First-principles data

FeNi2Au (space group Pmmm) by r2SCAN meta-GGA => mean Bader effective charge QB of Fe 0.53 e, mean Bader effective charge QB of Ni -0.03 e, mean Bader effective charge QB of Au -0.47 e
Al11 Cr1 Y1 (space group C2/m) by r2SCAN meta-GGA => mean Bader effective charge QB of Y 1.58 e, mean Bader effective charge QB of Cr -0.88 e, mean Bader effective charge QB of Al -0.06 e
Ca3 Mg1 (space group Pm-3m) by r2SCAN meta-GGA => mean Bader effective charge QB of Ca 1.02 e, mean Bader effective charge QB of Mg -2.14 e
Ag1 B1 Pt1 (space group R-3m) by r2SCAN meta-GGA => mean Bader effective charge QB of Pt -0.56 e, mean Bader effective charge QB of Ag 0.00 e, mean Bader effective charge QB of B 0.56 e
Ga2 Mn1 Y6 (space group P-62m) by r2SCAN meta-GGA => mean Bader effective charge QB of Y 1.21 e, mean Bader effective charge QB of Mn -2.72 e, mean Bader effective charge QB of Ga -2.26 e
Ag3 Mg3 Zn2 (space group Immm) by r2SCAN meta-GGA => mean Bader effective charge QB of Mg 1.56 e, mean Bader effective charge QB of Ag -1.37 e, mean Bader effective charge QB of Zn -0.29 e
F11 In1 Ta2 (space group Ibam) by r2SCAN meta-GGA => mean Bader effective charge QB of In 1.02 e, mean Bader effective charge QB of Ta 3.28 e, mean Bader effective charge QB of F -0.69 e
Sc5 Zr4 (space group I4/mmm) by r2SCAN meta-GGA => mean Bader effective charge QB of Sc 0.85 e, mean Bader effective charge QB of Zr -0.99 e
YNiO3 (space group Pnma) by r²SCAN+U => mean Bader effective charge QB of Y 2.25 e, mean Bader effective charge QB of Ni 1.42 e, mean Bader effective charge QB of O -1.23 e
Li2CaNpCl8 (space group P-1) by r²SCAN+U => mean Bader effective charge QB of Li 0.91 e, mean Bader effective charge QB of Ca 1.62 e, mean Bader effective charge QB of Np 2.37 e, mean Bader effective charge QB of Cl -0.72 e
SrMg9Al3 (space group C2/m) by r2SCAN meta-GGA => mean Bader effective charge QB of Sr 1.24 e, mean Bader effective charge QB of Mg 1.02 e, mean Bader effective charge QB of Al -3.25 e
Al1 Au1 Ca1 Zn2 (space group Imm2) by r2SCAN meta-GGA => mean Bader effective charge QB of Ca 1.43 e, mean Bader effective charge QB of Au -1.81 e, mean Bader effective charge QB of Zn -0.39 e, mean Bader effective charge QB of Al 1.17 e
Ba1 In1 Rh1 Sr1 (space group R3m) by r²SCAN+rVV10 => mean Bader effective charge QB of Ba 0.92 e, mean Bader effective charge QB of Sr 0.92 e, mean Bader effective charge QB of Rh -1.48 e, mean Bader effective charge QB of In -0.37 e
Ag3 Ca2 In5 (space group Cmc2_1) by r2SCAN meta-GGA => mean Bader effective charge QB of Ca 1.38 e, mean Bader effective charge QB of Ag -0.77 e, mean Bader effective charge QB of In -0.09 e
Ba6Au5Bi (space group Immm) by r2SCAN meta-GGA => mean Bader effective charge QB of Ba 1.24 e, mean Bader effective charge QB of Au -1.21 e, mean Bader effective charge QB of Bi -1.44 e
F7 La1 Pd1 (space group P2_1/c) by r2SCAN meta-GGA => mean Bader effective charge QB of La 2.44 e, mean Bader effective charge QB of Pd 1.96 e, mean Bader effective charge QB of F -0.63 e